{"compound": "amorphous 2:1:3 indium-gallium-zinc oxide", "system": "O atom (neighbours Zn at 1.99 Å (which has 4 O), Zn at 2.01 Å (4 O), In at 2.13 Å (6 O), In at 2.24 Å (5 O); 3.48 Å from the defect) at an O vacancy holding one H (charge 0; as H on metal; the missing O was bonded to 2 In, 1 Ga and 1 Zn; nearest metals In at 1.7 Å, In at 1.8 Å, Ga at 2.5 Å, Zn at 2.6 Å and Zn at 3.2 Å)", "method": "DFT-r2SCAN", "remark": "a learned potential made the glass; this form is never the stable one in HSE06", "s contribution to the local spin moment in the PAW sphere [electrons]": 0.003, "p-orbital spin population in the atom's PAW sphere [electrons]": 0.049}
{"compound": "amorphous InGaZnO4 of low density (5.53 g/cm³)", "system": "In atom (neighbours O at 2.04, 2.04, 2.07, 2.25 and 2.33 Å; nearest metal In at 3.08 Å; 3.67 Å from the defect) at an O vacancy (charge +1; the missing O was bonded to 2 In and 1 Ga; nearest metals Ga at 1.3 Å, In at 1.9 Å, In at 2.7 Å, Ga at 3.3 Å and Zn at 3.6 Å)", "method": "LAK on r2SCAN geometries", "remark": "a learned potential made the glass; this form is never the stable one in HSE06", "s contribution to the local spin moment in the PAW sphere [electrons]": 0.005, "p-orbital spin population in the atom's PAW sphere [electrons]": 0.003, "nd↑ − nd↓ in the atom's PAW sphere [electrons]": 0.001}
{"compound": "amorphous In-Ga-Zn oxide (In:Ga:Zn = 1:3:6)", "system": "Ga atom (neighbours O at 1.85, 1.87, 1.99 and 2.30 Å; nearest metal Ga at 2.61 Å; 4.3 Å from the defect) at an O vacancy holding one H (charge 0; as H on metal; the missing O was bonded to 1 Ga and 3 Zn; nearest metals Zn at 1.5 Å, Ga at 2.1 Å, Zn at 2.6 Å, Zn at 3.1 Å and Ga at 3.2 Å)", "method": "DFT-r2SCAN", "remark": "a learned potential made the glass; this form is never the stable one in HSE06", "s contribution to the local spin moment in the PAW sphere [electrons]": 0.063, "p-orbital spin population in the atom's PAW sphere [electrons]": 0.070, "nd↑ − nd↓ in the atom's PAW sphere [electrons]": 0.012}
{"compound": "amorphous Ga-Zn-O with Ga:Zn = 1:1", "system": "Zn atom (neighbours O at 1.94, 1.94, 1.98 and 2.15 Å; H at 1.87 Å; nearest metal Ga at 2.98 Å; 1.87 Å from the defect) at interstitial H (charge 0; as H on metal; nearest metals Zn at 1.8 Å, Zn at 1.9 Å, Zn at 3.0 Å, Ga at 3.2 Å and Zn at 3.3 Å)", "method": "LAK on r2SCAN geometries", "remark": "a learned potential made the glass; the structure isn't a minimum in HSE06; this form is never the stable one in HSE06", "s contribution to the local spin moment in the PAW sphere [electrons]": -0.011, "p-orbital spin population in the atom's PAW sphere [electrons]": -0.005, "nd↑ − nd↓ in the atom's PAW sphere [electrons]": 0.077}
{"compound": "amorphous Ga-Zn-O with Ga:Zn = 5:1", "system": "Ga atom (neighbours O at 1.87, 1.88, 1.98, 1.99 and 2.01 Å; nearest metal Ga at 2.71 Å; 4.67 Å from the defect) at an O vacancy holding one H (charge 0; as H on metal; the missing O was bonded to 3 Ga and 1 Zn; nearest metals Ga at 1.6 Å, Ga at 1.9 Å, Ga at 2.3 Å, Zn at 2.7 Å and Ga at 3.4 Å)", "method": "HSE06 on r2SCAN geometries", "remark": "a learned potential made the glass; this form is never the stable one in HSE06", "s contribution to the local spin moment in the PAW sphere [electrons]": 0.001, "p-orbital spin population in the atom's PAW sphere [electrons]": 0.001, "nd↑ − nd↓ in the atom's PAW sphere [electrons]": 0.000}
{"compound": "amorphous In-Zn-O with In:Zn = 1:3", "system": "In atom (neighbours O at 2.15, 2.20, 2.23, 2.31, 2.31 and 2.42 Å; nearest metal Zn at 2.99 Å; 2.22 Å from the defect) at an O vacancy (charge +1; the missing O was bonded to 1 In and 3 Zn; nearest metals Zn at 1.9 Å, Zn at 2.0 Å, Zn at 2.1 Å, In at 2.2 Å and Zn at 3.1 Å)", "method": "LAK on r2SCAN geometries", "remark": "a learned potential made the glass; it may ionize in a larger cell; this form is never the stable one in HSE06", "s contribution to the local spin moment in the PAW sphere [electrons]": 0.008, "p-orbital spin population in the atom's PAW sphere [electrons]": 0.010, "nd↑ − nd↓ in the atom's PAW sphere [electrons]": 0.007}
{"compound": "amorphous Ga-Zn oxide (Ga:Zn = 1:5)", "system": "Zn atom (neighbours O at 1.87, 1.94 and 2.02 Å; nearest metal Zn at 2.65 Å; 2.05 Å from the defect) at an O vacancy (charge +1; the missing O was bonded to 1 Ga and 3 Zn; nearest metals Zn at 1.4 Å, Zn at 2.1 Å, Zn at 2.2 Å, Ga at 2.3 Å and Zn at 3.4 Å)", "method": "LAK on r2SCAN geometries", "remark": "a learned potential made the glass; this form is never the stable one in HSE06", "s contribution to the local spin moment in the PAW sphere [electrons]": 0.041, "p-orbital spin population in the atom's PAW sphere [electrons]": 0.055, "nd↑ − nd↓ in the atom's PAW sphere [electrons]": 0.010}
{"compound": "amorphous 1:2:1 indium-gallium-zinc oxide", "system": "In atom (neighbours O at 2.09, 2.09, 2.15, 2.18, 2.24 and 2.34 Å; nearest metal Ga at 2.96 Å; 5.2 Å from the defect) at an O vacancy (charge +1; the missing O was bonded to 1 In and 2 Ga; nearest metals Ga at 1.7 Å, In at 2.7 Å, Ga at 2.9 Å, Ga at 3.0 Å and Zn at 3.1 Å)", "method": "LAK on r2SCAN geometries", "remark": "a learned potential made the glass; this form is never the stable one in HSE06", "s contribution to the local spin moment in the PAW sphere [electrons]": 0.001, "p-orbital spin population in the atom's PAW sphere [electrons]": 0.001, "nd↑ − nd↓ in the atom's PAW sphere [electrons]": 0.001}
{"compound": "amorphous Ga-Zn-O with Ga:Zn = 1:2", "system": "O atom (neighbours Ga at 1.87 Å (which has 4 O), Ga at 1.87 Å (4 O), Ga at 1.91 Å (3 O); 3.04 Å from the defect) at an O vacancy holding one H (charge 0; as H on metal; the missing O was bonded to 1 Ga and 3 Zn; nearest metals Ga at 2.0 Å, Zn at 2.0 Å, Zn at 2.3 Å, Zn at 2.6 Å and Ga at 3.5 Å)", "method": "DFT-r2SCAN", "remark": "a learned potential made the glass; this form is never the stable one in HSE06", "s contribution to the local spin moment in the PAW sphere [electrons]": 0.010, "p-orbital spin population in the atom's PAW sphere [electrons]": 0.043}
{"compound": "amorphous Ga-Zn oxide (Ga:Zn = 2:1)", "system": "Zn atom (neighbours O at 1.89, 1.94 and 1.97 Å; H at 1.75 and 1.83 Å; nearest metal Ga at 2.73 Å; 1.75 Å from the defect) at an O vacancy holding two H (charge +1; as two H on metals; the missing O was bonded to 2 Ga and 1 Zn; nearest metals Zn at 1.8 Å, Ga at 1.9 Å, Ga at 2.2 Å, Ga at 3.0 Å and Ga at 3.3 Å)", "method": "LAK on r2SCAN geometries", "remark": "a learned potential made the glass; the structure isn't a minimum in HSE06; this form is never the stable one in HSE06", "s contribution to the local spin moment in the PAW sphere [electrons]": -0.010, "p-orbital spin population in the atom's PAW sphere [electrons]": -0.010, "nd↑ − nd↓ in the atom's PAW sphere [electrons]": 0.070}
{"compound": "amorphous 1:1:2 indium-gallium-zinc oxide", "system": "O atom (neighbours Ga at 1.85 Å (which has 3 O), Zn at 2.00 Å (4 O), Zn at 2.12 Å (5 O), In at 2.26 Å (6 O); 3.03 Å from the defect) at an O vacancy (charge +1; the missing O was bonded to 2 In, 1 Ga and 1 Zn; nearest metals Ga at 1.9 Å, In at 2.1 Å, Zn at 2.5 Å, In at 2.7 Å and Ga at 3.0 Å)", "method": "DFT-r2SCAN", "remark": "a learned potential made the glass; this form is never the stable one in HSE06", "s contribution to the local spin moment in the PAW sphere [electrons]": 0.004, "p-orbital spin population in the atom's PAW sphere [electrons]": 0.041}
{"compound": "amorphous In-Ga-Zn oxide (In:Ga:Zn = 1:4:1)", "system": "Zn atom (neighbours O at 1.89, 1.95, 2.07, 2.21 and 2.43 Å; H at 2.04 Å; nearest metal Ga at 2.81 Å; 2.04 Å from the defect) at interstitial H (charge 0; as H on metal; nearest metals Zn at 2.0 Å, Ga at 2.1 Å, Ga at 2.6 Å, Ga at 2.9 Å and Ga at 3.2 Å)", "method": "HSE06 on r2SCAN geometries", "remark": "a learned potential made the glass; this form is never the stable one in HSE06", "s contribution to the local spin moment in the PAW sphere [electrons]": -0.006, "p-orbital spin population in the atom's PAW sphere [electrons]": 0.005, "nd↑ − nd↓ in the atom's PAW sphere [electrons]": 0.031}
{"compound": "amorphous In-Ga-O with In:Ga = 1:5", "system": "Ga atom (neighbours O at 1.81, 1.86, 1.87 and 1.89 Å; nearest metal Ga at 2.89 Å; 4.01 Å from the defect) at an O vacancy (charge +1; the missing O was bonded to 3 Ga; nearest metals Ga at 1.2 Å, Ga at 1.8 Å, Ga at 3.3 Å, Ga at 3.6 Å and Ga at 3.6 Å)", "method": "HSE06 on r2SCAN geometries", "remark": "a learned potential made the glass; this form is never the stable one in HSE06", "s contribution to the local spin moment in the PAW sphere [electrons]": 0.020, "p-orbital spin population in the atom's PAW sphere [electrons]": 0.018, "nd↑ − nd↓ in the atom's PAW sphere [electrons]": 0.002}
{"compound": "amorphous 2:1:2 indium-gallium-zinc oxide", "system": "Zn atom (neighbours O at 1.91, 1.94 and 2.04 Å; nearest metal Ga at 3.01 Å; 1.86 Å from the defect) at an O vacancy (charge +1; the missing O was bonded to 1 In, 1 Ga and 1 Zn; nearest metals Ga at 1.8 Å, Zn at 1.9 Å, In at 2.4 Å, Zn at 3.3 Å and Zn at 3.4 Å)", "method": "LAK on r2SCAN geometries", "remark": "a learned potential made the glass; this form is never the stable one in HSE06", "s contribution to the local spin moment in the PAW sphere [electrons]": 0.043, "p-orbital spin population in the atom's PAW sphere [electrons]": 0.050, "nd↑ − nd↓ in the atom's PAW sphere [electrons]": 0.008}
{"compound": "amorphous In-Ga-Zn oxide (In:Ga:Zn = 1:3:2)", "system": "Ga atom (neighbours O at 1.83, 1.85, 1.86 and 1.92 Å; nearest metal Zn at 3.08 Å; 4.72 Å from the defect) at an O vacancy (charge +1; the missing O was bonded to 2 In and 1 Ga; nearest metals In at 1.6 Å, In at 2.3 Å, Ga at 2.8 Å, Zn at 3.3 Å and Ga at 3.4 Å)", "method": "HSE06 on r2SCAN geometries", "remark": "a learned potential made the glass; this form is never the stable one in HSE06", "s contribution to the local spin moment in the PAW sphere [electrons]": 0.002, "p-orbital spin population in the atom's PAW sphere [electrons]": 0.002, "nd↑ − nd↓ in the atom's PAW sphere [electrons]": 0.001}
{"compound": "amorphous 2:1:1 indium-gallium-zinc oxide", "system": "H atom (neighbours Zn at 1.63 Å (which has 3 O), In at 2.09 Å (5 O); nearest O at 2.24 and 2.50 Å; H at 1.94 Å) with the most spin in its sphere at an O vacancy holding two H (charge +1; as two H on metals; the missing O was bonded to 1 In, 1 Ga and 1 Zn; nearest metals Zn at 1.7 Å, Ga at 2.0 Å, In at 2.3 Å, Ga at 2.8 Å and Zn at 3.6 Å)", "method": "HSE06 on r2SCAN geometries", "remark": "a learned potential made the glass; the structure isn't a minimum in HSE06; this form is never the stable one in HSE06", "s contribution to the local spin moment in the PAW sphere [electrons]": 0.184}
{"compound": "amorphous 5:1:3 indium-gallium-zinc oxide", "system": "In atom (neighbours O at 2.03, 2.05, 2.14, 2.16 and 2.46 Å; nearest metal Zn at 2.90 Å; 4.42 Å from the defect) at an O vacancy (charge +1; the missing O was bonded to 2 In, 1 Ga and 1 Zn; nearest metals Ga at 1.8 Å, Zn at 2.0 Å, In at 2.5 Å, In at 3.0 Å and Ga at 3.5 Å)", "method": "HSE06 on r2SCAN geometries", "remark": "a learned potential made the glass; this form is never the stable one in HSE06", "s contribution to the local spin moment in the PAW sphere [electrons]": -0.001, "p-orbital spin population in the atom's PAW sphere [electrons]": -0.001, "nd↑ − nd↓ in the atom's PAW sphere [electrons]": 0.000}
{"compound": "Ga2O3 in the amorphous state", "system": "O atom (neighbours Ga at 1.83 Å (which has 4 O), Ga at 1.84 Å (4 O), Ga at 1.90 Å (3 O); 2.99 Å from the defect) at an O vacancy holding one H (charge 0; as H on metal; the missing O was bonded to 4 Ga; nearest metals Ga at 1.6 Å, Ga at 2.0 Å, Ga at 2.2 Å, Ga at 2.2 Å and Ga at 3.3 Å)", "method": "DFT-r2SCAN", "remark": "a learned potential made the glass; it may ionize in a larger cell; this form is never the stable one in HSE06", "s contribution to the local spin moment in the PAW sphere [electrons]": 0.011, "p-orbital spin population in the atom's PAW sphere [electrons]": 0.042}
{"compound": "amorphous In-Ga-Zn oxide (In:Ga:Zn = 5:1:6)", "system": "Zn atom (neighbours O at 1.92, 1.93 and 2.04 Å; nearest metal In at 2.88 Å; 1.83 Å from the defect) at an O vacancy (charge +1; the missing O was bonded to 3 In and 1 Zn; nearest metals Zn at 1.8 Å, In at 2.3 Å, In at 2.5 Å, In at 2.8 Å and In at 2.9 Å)", "method": "DFT-r2SCAN", "remark": "a learned potential made the glass; it may ionize in a larger cell; this form is never the stable one in HSE06", "s contribution to the local spin moment in the PAW sphere [electrons]": 0.046, "p-orbital spin population in the atom's PAW sphere [electrons]": 0.040, "nd↑ − nd↓ in the atom's PAW sphere [electrons]": 0.003}
{"compound": "amorphous 4:2:3 indium-gallium-zinc oxide", "system": "In atom (neighbours O at 2.07, 2.09, 2.14, 2.24 and 2.28 Å; nearest metal In at 3.23 Å; 2.23 Å from the defect) at an O vacancy holding one H (charge 0; as H on metal; the missing O was bonded to 1 In, 1 Ga and 2 Zn; nearest metals In at 1.7 Å, In at 2.2 Å, In at 2.3 Å, Zn at 2.9 Å and Ga at 3.4 Å)", "method": "DFT-r2SCAN", "remark": "a learned potential made the glass; this form is never the stable one in HSE06", "s contribution to the local spin moment in the PAW sphere [electrons]": 0.002, "p-orbital spin population in the atom's PAW sphere [electrons]": 0.005, "nd↑ − nd↓ in the atom's PAW sphere [electrons]": 0.006}
{"compound": "amorphous 1:1:4 indium-gallium-zinc oxide", "system": "H atom (neighbours Zn at 1.73 Å (which has 4 O), Zn at 2.02 Å (5 O); nearest O at 2.45 and 2.50 Å) with the most spin in its sphere at interstitial H (charge 0; as H on metal; nearest metals Zn at 1.7 Å, Zn at 2.0 Å, Zn at 3.0 Å, Zn at 3.2 Å and In at 3.3 Å)", "method": "LAK on r2SCAN geometries", "remark": "a learned potential made the glass; the structure isn't a minimum in HSE06; this form is never the stable one in HSE06", "s contribution to the local spin moment in the PAW sphere [electrons]": 0.218}
{"compound": "amorphous In-Ga-O with In:Ga = 1:1", "system": "Ga atom (neighbours O at 1.81, 1.81 and 1.83 Å; nearest metal Ga at 3.04 Å; 1.98 Å from the defect) with the most spin in its sphere at an O vacancy (charge +1; the missing O was bonded to 2 In and 1 Ga; nearest metals Ga at 2.0 Å, In at 2.1 Å, In at 2.2 Å, Ga at 3.7 Å and In at 3.7 Å)", "method": "LAK on r2SCAN geometries", "remark": "a learned potential made the glass; this form is never the stable one in HSE06", "s contribution to the local spin moment in the PAW sphere [electrons]": 0.037, "p-orbital spin population in the atom's PAW sphere [electrons]": 0.050, "nd↑ − nd↓ in the atom's PAW sphere [electrons]": 0.010}
{"compound": "amorphous 3:1:2 indium-gallium-zinc oxide", "system": "H atom (neighbours Zn at 1.74 Å (which has 4 O), In at 1.87 Å (5 O), In at 2.37 Å (5 O); nearest O at 2.60 and 2.63 Å) at an O vacancy holding one H (charge 0; as H on metal; the missing O was bonded to 2 In, 1 Ga and 1 Zn; nearest metals Zn at 1.9 Å, Ga at 2.0 Å, In at 2.1 Å, In at 2.2 Å and Ga at 3.7 Å)", "method": "LAK on r2SCAN geometries", "remark": "a learned potential made the glass; it may ionize in a larger cell; this form is never the stable one in HSE06", "s contribution to the local spin moment in the PAW sphere [electrons]": 0.014}
{"compound": "amorphous In-Ga-Zn oxide (In:Ga:Zn = 2:3:1)", "system": "H atom (no metal; nearest O at 2.27 and 2.44 Å; H at 0.748 Å) at an O vacancy holding two H (charge +1; as H2; the missing O was bonded to 1 In, 2 Ga and 1 Zn; nearest metals Ga at 2.1 Å, Ga at 2.3 Å, In at 2.4 Å, Zn at 2.8 Å and Ga at 3.4 Å)", "method": "LAK on r2SCAN geometries", "remark": "a learned potential made the glass; this form is never the stable one in HSE06", "s contribution to the local spin moment in the PAW sphere [electrons]": 0.005}
{"compound": "amorphous 10:1:1 indium-gallium-zinc oxide", "system": "O atom (neighbours Zn at 2.10 Å (which has 5 O), In at 2.10 Å (5 O), In at 2.20 Å (5 O), In at 2.27 Å (6 O); 2.49 Å from the defect) at interstitial H (charge 0; as H on metal; nearest metals Zn at 1.8 Å, In at 2.4 Å, Ga at 2.7 Å, In at 3.0 Å and Ga at 3.1 Å)", "method": "DFT-r2SCAN", "remark": "a learned potential made the glass; this form is never the stable one in HSE06", "s contribution to the local spin moment in the PAW sphere [electrons]": 0.002, "p-orbital spin population in the atom's PAW sphere [electrons]": 0.063}
{"compound": "amorphous 3:2:1 indium-gallium-zinc oxide", "system": "Zn atom (neighbours O at 1.93, 1.99, 2.01 and 2.12 Å; H at 1.68 Å; nearest metal In at 3.06 Å; 1.68 Å from the defect) at interstitial H (charge 0; as H on metal; nearest metals Zn at 1.7 Å, Ga at 2.5 Å, In at 2.8 Å, Ga at 2.9 Å and In at 2.9 Å)", "method": "HSE06 on r2SCAN geometries", "remark": "a learned potential made the glass; this form is never the stable one in HSE06", "s contribution to the local spin moment in the PAW sphere [electrons]": -0.014, "p-orbital spin population in the atom's PAW sphere [electrons]": 0.003, "nd↑ − nd↓ in the atom's PAW sphere [electrons]": 0.093}
{"compound": "amorphous In-Zn-O with In:Zn = 1:1", "system": "In atom (neighbours O at 2.08, 2.12, 2.12, 2.13 and 2.25 Å; nearest metal In at 3.20 Å; 4.37 Å from the defect) at an O vacancy (charge +1; the missing O was bonded to 3 In; nearest metals In at 2.2 Å, In at 2.2 Å, In at 2.4 Å, Zn at 3.2 Å and Zn at 3.4 Å)", "method": "HSE06 on r2SCAN geometries", "remark": "a learned potential made the glass; it may ionize in a larger cell; this form is never the stable one in HSE06", "s contribution to the local spin moment in the PAW sphere [electrons]": 0.004, "p-orbital spin population in the atom's PAW sphere [electrons]": 0.002, "nd↑ − nd↓ in the atom's PAW sphere [electrons]": 0.001}